According to r2SCAN+rVV10, the reaction Si-O-H* + Zr(NMe2)4 → Si-O-Zr(NMe2)3* + HNMe2 (next cycle's ligand exchange; following O-H* + SiCl4 → O-SiCl3* + HCl and then O-SiCl3* + H2O → O-SiCl2(OH)* + HCl and then O-SiCl2(OH)* + H2O → O-SiCl(OH)2* + HCl and then O-SiCl(OH)2* + H2O → O-Si(OH)3* + HCl; the grafted Si is bonded to one O of the surface) on α-cristobalite SiO2(101) with a single-silanol surface concentration of 4.9 × 10¹⁴ cm⁻² (1.63 nm² cell) has a length of the newly formed Zr–O bond in the product of 2.01 Å.